Calculated properties

compound  symmetry  functional  bulk modulus B$_0$ [GPa]
ordered Ga$_{0.5}$Al$_{0.5}$BN$_2$  No. 38  optB86b-vdW  259
Mg2CuGaS4  I-42m  PET-OMAD-S (machine-learned potential)  68
HfVSn  I4/mmm  HSE06  140
NaSrZnBi  F-43m  vdW-DF2  23
HfZrN$_2$Se  No. 12  PET-OMat-S (machine-learned potential)  148
SrMgCu$_2$Ga$_2$  No. 164  PET-OMAD-S (machine-learned potential)  56
ordered Ba$_2$Sb$_{0.5}$P$_{0.5}$  No. 123  HSE06  28
PbAg$_2$Se$_2$  No. 164  vdW-DF2  41